Simulation summary

ωB97X-D3(BJ) run on gaseous ZrCl3(dmp), name: trichloro(3-dimethylaminopropyl)zirconium finished: C–Zr–N angle = 74 °, smallest Cl–Zr–Cl bond angle = 99 °, maximum bond angle θ(Cl-Zr-Cl) = 119 °, θ_min(Cl–Zr–N) = 84 °, largest chlorine–zirconium–nitrogen bond angle = 163 °